1. L10 AgPd (space group P4/mmm), 1 + 1 superlattice: SG4 volume 15.5 Å³ per atom
2. BeCdS₂Se₃TeZn₄ (space group P1): GGA-PBEsol mean electron mass 0.13 electron masses
3. MgSc2SeSTe2 (space group P1): GGA-PBEsol volume 31.0 Å³ per atom
4. WMoS4 (space group P-6m2), -3% uniaxial strain along [11-20], other dimensions held: rev-vdW-DF2 lowest optical phonon at the zone centre (negative if imaginary) 30.27 cm⁻¹
5. K2ZnGeCl6 (space group R3): PET-OMat-S (machine-learned potential) volume 34.5 Å³ per atom
6. Pb₅SrTe₆ (space group C2/m), (010) biaxial strain, ε = +4.5%: HSE theoretical band gap 1.48 eV
7. LaMgGa2Al (space group I-4m2): r²SCAN energy of formation -0.56 eV per atom
8. AlLa₂Mg (space group Fm3̄m): r²SCAN density 4.681 g/cm³, mean distance to the nearest neighbour 3.360 Å, lattice constant a 7.758 Å, mean distance from the La site to its 8 nearest neighbours 3.360 Å
9. T′-La2CuO4 (space group I4/mmm), +1% biaxial strain in the (001) plane: r²SCAN lattice constant a 4.031 Å, lattice constant c 12.54 Å, density 6.604 g/cm³, mean distance to the nearest neighbour 2.225 Å, shortest distance from Cu to its first shell of neighbours 2.016 Å, longest distance from Cu to its first shell of neighbours 2.016 Å [expt.: unstrained La2CuO4 (Cmce): density 7.03 g/cm³ (single crystal, annealed in N2); unstrained La2CuO4 (K2NiF4 type, I4/mmm): a = 3.77, c = 13.25 Å]
10. Mn₂O₄V (space group C2/m): GGA-PBEsol (remark: not the ground state) energy of formation -1.69 eV per atom
11. Ta2MnVPt4 (space group Cmmm): rev-vdW-DF2 net moment 0.28 μB per atom
12. AgAuGa₄In₂La₂ (space group C2), (001) biaxial strain, ε = -1.6%: r2SCAN-L density of states within about 0.2 eV of the Fermi level 0.320 states/eV per atom